Simulation summary

beta1-PdZn, (101) facet | r²SCAN | workfunction 4.73 eV
CsCl-type LuIr, (110) facet | r²SCAN | workfunction 4.05 eV
Hf2Tl (P4/nmm, tetragonal), (001) facet | r2SCAN+rVV10 | workfunction 4.83 eV
BaMg2Ge2 (I4/mmm, tetragonal), (112) facet | r²SCAN | workfunction 3.63 eV
Ca2Pd3Ge (R-3m), (10-11) surface | r2SCAN+rVV10 | workfunction 2.90 eV
NaZr3P4 (R-3m, rhombohedral), (0001) facet | r²SCAN | workfunction 1.86 eV
Ca3La8N9H2 (C2/m, monoclinic), (20-5) facet | r2SCAN+rVV10 | workfunction 2.20 eV
PtHg (P4/mmm, tetragonal), (100) facet | GGA-PBE | workfunction 4.45 eV